Simulation summary

57R-SiC by r2SCAN (remark: signs depend on the cell's orientation) -> Pockels coefficient (r33) -0.30 pm/V, Pockels coefficient (r13) 0.30 pm/V, Pockels coefficient (r51) 0.29 pm/V, Pockels coefficient (r22) -0.02 pm/V